Within LDA, Mg2SnZnO4 (P2/m, no. 10) (under 4 GPa pressure) is found to have a calculated minimum direct band gap of 1.198 eV.